First-principles data

Task: estimate the SCAN result for a Mg_In[0] center in tetragonal InPd3Mg4 (P4/mmm) (supercell of 32 atoms).
Answer: electronic DOS in a window of about ±0.4 eV centered on the Fermi energy 0.332 states/eV per atom

Q: What does DFT-PBEsol give for a Pb_Ag center in rhombohedral Al7Ag2La3 (R-3m) (1 out of 8)?
A: The electronic DOS in a window of about ±0.4 eV centered on the Fermi energy is 0.405 states/eV per atom.